Calculated properties

According to G0W0@r²SCAN + r²SCAN relaxation energies, an Au dopant on a La site (AuLa) in rhombohedral LAO (space group R-3c) (remark: spin-orbit coupling matters here, and is left out; less sure for a partly filled d or f shell; r2SCAN misplaces the host's 4f levels; the host's gap may be too narrow; not converged with the cell's size; not checked against measurements) has a (-3/-2) defect level above the top of the valence band of 5.10 eV.
According to DD-RSH-CAM, interstitial Mo in Ga3AlP4 (space group P-43m) (an ordered alloy) (remark: a lower state may be missing; less sure for a partly filled d or f shell; a charge may not be stable; this method missed its lab check) has a (+2/+3) defect level above the top of the valence band of 0.04 eV and a (+2/+3) defect level below the bottom of the conduction band of 2.33 eV.
According to HSE, interstitial Mn in trigonal Te (space group P3121) (remark: an unsure finite-size correction; a lower state may be missing; spin-orbit coupling matters here, and is left out; less sure for a partly filled d or f shell; this method missed its lab check) has a (+1/+2) defect level above the top of the valence band of 0.47 eV and a (+1/+2) defect level below the bottom of the conduction band of 0.14 eV.
At the HSE level, the complex formed by a Ge dopant on a Si site and a C dopant on a Si site (GeSi–CSi) in β-silicon nitride (net spin 0 μB at charge -2 and 1 μB at charge -3, in a metastable form at charge -2) (remark: one charge is never the lowest (negative U)) shows a (-3/-2) defect level above the top of the valence band of 5.23 eV and a (-3/-2) defect level below the bottom of the conduction band of 0.54 eV.
According to G0W0@r²SCAN + r²SCAN+rVV10 relaxation energies, an As dopant on an Al site (AsAl) in tetragonal GaAlSb₂ (space group P-4m2) (an ordered alloy) (remark: a charge may not be stable; spin-orbit coupling matters here, and is left out; not converged with the cell's size; not checked against measurements) has a (+1/+2) defect level above the top of the valence band of 0.26 eV.
According to HSE, the complex formed by an O vacancy defect and a Hf vacancy defect (VO–VHf) in m-hafnia (on the O site with 3 Hf neighbours at a mean 2.08 Å, net spin 0 μB at charge -2 and 1 μB at charge -3, in a metastable form at charge -3) has a (-3/-2) defect level above the top of the valence band of 5.26 eV and a (-3/-2) defect level below the bottom of the conduction band of 0.46 eV.
According to r²SCAN with HSE06 band edges, a Bi dopant on an In site (BiIn) in cubic InAl₃P₄ (space group P-43m) (an ordered alloy) (remark: spin-orbit coupling matters here, and is left out; the host's gap may be too narrow) has a (+1/+2) defect level above the top of the valence band of 0.65 eV, a (+1/+2) defect level below the bottom of the conduction band of 1.75 eV, a (0/+1) defect level above the top of the valence band of 1.26 eV and a (0/+1) defect level below the bottom of the conduction band of 1.14 eV.
At the HSE level, an Au dopant on a Ga site (AuGa) in zinc-blende gallium(III) phosphide (space group F-43m) (in its lowest form at each charge) (remark: the spin is unsure; not checked against measurements) shows a (-1/0) defect level above the top of the valence band of 0.56 eV, a ∂(ε(0/-1) − E_VBM)/∂P of -2 meV/GPa and a pressure dependence of the (0/-1) level depth below EC, d(EC − ET)/dP of -18 meV/GPa.
According to DD-RSH-CAM + a hydrogenic model with r²SCAN's band mass, a Be dopant on an Al site (BeAl) in cubic InAl₃As₄ (space group P-43m) (an ordered alloy) (remark: this method missed its lab check) has a (-1/0) defect level above the top of the valence band of 0.09 eV and a (-1/0) defect level below the bottom of the conduction band of 2.17 eV.
At the HISS level, a Sb dopant on a N site (SbN) in wurtzite aluminum nitride (net spin 0 μB at charge 0 and 1 μB at charge -1) (remark: this method missed its lab check) shows a (-1/0) defect level above the top of the valence band of 6.14 eV and a (-1/0) defect level below the bottom of the conduction band of 0.47 eV.
According to DD-RSH-CAM + a hydrogenic model with r²SCAN's band mass, an I dopant on a S site (IS) in rock-salt lead(II) sulfide (remark: spin-orbit coupling matters here, and is left out; this method missed its lab check) has a (0/+1) defect level above the top of the valence band of 0.59 eV and a (0/+1) defect level below the bottom of the conduction band of 0.00 eV.
At the DD-r²SCAN level, the complex formed by an O vacancy defect and a F dopant on an O site (VO–FO) in A-type lanthana (in its lowest form at each charge) (remark: the spin is unsure; not checked against measurements) shows a (-3/-2) defect level above the top of the valence band of 5.68 eV, a ∂(ε(-2/-3) − E_VBM)/∂P of 25 meV/GPa and a pressure dependence of the (-2/-3) level depth below EC, d(EC − ET)/dP of -22 meV/GPa.
At the DD-r²SCAN level, an Au dopant on a Ga site (AuGa) in β-gallium(III) oxide (space group C2/m) (on the Ga site with 6 O neighbours at a mean 2.00 Å, net spin 0 μB at charge +2 and 1 μB at charge +1) shows a (+1/+2) defect level above the top of the valence band of 1.90 eV and a (+1/+2) defect level below the bottom of the conduction band of 3.64 eV.
At the PBEsol on r²SCAN geometries level, an added Co atom in a-Y₂O₃ (mean over cells' lowest sites) (remark: not checked against measurements; a learned potential made the glass) shows a (+2/+3) defect level above the top of the valence band of 0.92 eV and a (+1/+2) defect level above the top of the valence band of 1.63 eV.
At the r²SCAN level, Hg on Al's site in α-Al2O3 (space group R-3c) (net spin 1 μB at charge +2 and 2 μB at charge +1) (remark: one charge would lose its carrier to a band; this method missed its lab check) shows a (+1/+2) defect level above the top of the valence band of -0.10 eV and a (+1/+2) defect level below the bottom of the conduction band of 7.25 eV.
According to HSE, the complex formed by a substitutional Bi atom and a substitutional As atom (BiGe–AsGe) in germanium-I (net spin 0 μB at charge +2 and 1 μB at charge +1) (remark: one charge is never the lowest (negative U); the pair isn't bound at some charges) has a (+1/+2) defect level above the top of the valence band of 0.43 eV and a (+1/+2) defect level below the bottom of the conduction band of 0.37 eV.
At the r²SCAN level, a Cu dopant on a Ti site (CuTi) in anatase titania (net spin 4 μB at charge +1 and 3 μB at charge 0) (remark: the same atoms are lower as another defect; the host itself traps this carrier about as well; this method missed its lab check) shows a (0/+1) defect level above the top of the valence band of 0.13 eV and a (0/+1) defect level below the bottom of the conduction band of 2.39 eV.
According to r²SCAN+rVV10 with HSE06 band edges + a polaron self-interaction correction, a K atom occupying a Zn lattice site in Mg1 Se2 Zn1 (space group P-4m2) (an ordered alloy) (remark: the host's gap may be too narrow; this method missed its lab check) has a (-1/0) defect level above the top of the valence band of 0.92 eV and a (-1/0) defect level below the bottom of the conduction band of 2.02 eV.
At the HSE level, B in an interstitial position (Bᵢ) in rhombohedral antimony(III) telluride (remark: an unsure finite-size correction; a charge may not be stable; a lower state may be missing; spin-orbit coupling matters here, and is left out; this method missed its lab check) shows a (+1/+3) defect level above the top of the valence band of 0.12 eV.
At the HSE level, H interstitial impurity inside a free-standing octahedral (1T) HfSe₂ monolayer (remark: a shallow level, mostly set by the cell's size; depends on the cell's size; the same atoms are lower as another defect; such values missed their lab check) shows a (-1/0) defect level above the top of the valence band of 0.20 eV, a (-1/0) defect level below the bottom of the conduction band of 1.16 eV and a Fermi-level position of the 0/-1 charge-state transition, with the vacuum level as zero of -5.94 eV.
At the r²SCAN level, the complex formed by a Si-on-C antisite and a B dopant on a C site (SiC–BC) in 4H-silicon carbide (space group P6₃mc) (in its lowest form at each charge) (remark: not checked against measurements) shows a (-1/0) defect level above the top of the valence band of 1.16 eV, a ∂(ε(0/-1) − E_VBM)/∂P of 9 meV/GPa and a pressure dependence of the (0/-1) level depth below EC, d(EC − ET)/dP of -7 meV/GPa.
According to r²SCAN, N on As's site next to Si on Ga's site in zinc-blende GaAs (space group F-43m) (in its lowest form at each charge) (remark: the pair may not be bound) has a (-1/+1) defect level above the top of the valence band of 0.92 eV, a ∂(ε(+1/-1) − E_VBM)/∂P of 21 meV/GPa and a pressure dependence of the (+1/-1) level depth below EC, d(EC − ET)/dP of 89 meV/GPa.
At the PBEsol on r²SCAN geometries level, atomic Ag incorporated interstitially in silicon-rich a-SiN:H ([H] = 13 at.%) (mean over cells' lowest sites) (remark: not checked against measurements; the glass is a bond-switching model) shows a (-1/+1) defect level above the top of the valence band of 0.98 eV.
According to HISS, Ge on Si's site next to a vacancy of O in α-quartz SiO2 (space group P3221) (net spin 1 μB at charge +1 and 0 μB at charge 0, in a metastable form at charge 0) (remark: one charge is never the lowest (negative U); this method missed its lab check) has a (0/+1) defect level above the top of the valence band of 4.23 eV and a (0/+1) defect level below the bottom of the conduction band of 4.74 eV.
According to rev-vdW-DF2, Nb_Te in free-standing monolayer 2H-MoTe₂ (remark: such values missed their lab check) has a (0/+1) defect level above the top of the valence band of 0.60 eV, a (0/+1) defect level below the bottom of the conduction band of 0.51 eV, a Fermi-level position of the +1/0 charge-state transition, with the vacuum level as zero of -4.48 eV, a (-1/0) defect level above the top of the valence band of 0.85 eV, a (-1/0) defect level below the bottom of the conduction band of 0.26 eV and a Fermi-level position of the 0/-1 charge-state transition, with the vacuum level as zero of -4.23 eV.
According to PBEsol on r²SCAN geometries, atomic Ir incorporated interstitially in silicon-rich a-SiN:H ([H] = 13 at.%) (mean over cells' lowest sites) (remark: not checked against measurements; the glass is a bond-switching model; this method may prefer other sites; a charge between them is left out, as it didn't stay on the guest; inside a band) has a (+1/+3) defect level above the top of the valence band of -0.24 eV.
According to G0W0@r²SCAN + r²SCAN relaxation energies, Cu in an interstitial position (Cuᵢ) in orthorhombic silicon carbodiimide nitride (Si₂CN₄) (space group Aea2) (remark: a lower state may be missing; less sure for a partly filled d or f shell; the host's gap may be too narrow; not converged with the cell's size; not checked against measurements) has a (+1/+2) defect level above the top of the valence band of 1.09 eV and a (-1/+1) defect level above the top of the valence band of 4.42 eV.
According to HSE, a Br dopant on an O site (BrO) in cubic scandia (remark: a charge may not be stable; the host's gap may be too narrow; this method missed its lab check) has a (+1/+2) defect level above the top of the valence band of 0.62 eV and a (+1/+2) defect level below the bottom of the conduction band of 5.09 eV.
At the r²SCAN with HSE06 band edges + a hydrogenic model with r²SCAN's band mass level, Li in an interstitial position (Liᵢ) in tetragonal PTO (remark: a lower state may be missing; the host's gap is unsure) shows a (0/+1) defect level above the top of the valence band of 3.04 eV and a (0/+1) defect level below the bottom of the conduction band of 0.01 eV.
According to r²SCAN with HSE06 band edges, interstitial Pt in B4C (space group Cm) (remark: a lower state may be missing; spin-orbit coupling matters here, and is left out; less sure for a partly filled d or f shell; the host's gap may be too narrow) has a (0/+1) defect level above the top of the valence band of 1.04 eV, a (0/+1) defect level below the bottom of the conduction band of 2.76 eV, a (-2/0) defect level above the top of the valence band of 3.13 eV and a (-2/0) defect level below the bottom of the conduction band of 0.67 eV.
At the DD-RSH-CAM level, Ti on Ge's site in Ge4Se3S (space group P-1) (an ordered alloy, on the 2i site with 1 S + 2 Se neighbours at a mean 2.53 Å) (remark: less sure for a partly filled d or f shell; this method missed its lab check) shows a (0/+1) defect level above the top of the valence band of 0.54 eV and a (0/+1) defect level below the bottom of the conduction band of 0.87 eV.
At the DD-RSH-CAM level, Si in an interstitial position (Siᵢ) in cubic GaAl₃P₄ (space group P-43m) (an ordered alloy) (remark: a lower state may be missing; a charge may not be stable; this method missed its lab check) shows a (-2/-1) defect level above the top of the valence band of 2.42 eV and a (-2/-1) defect level below the bottom of the conduction band of 0.04 eV.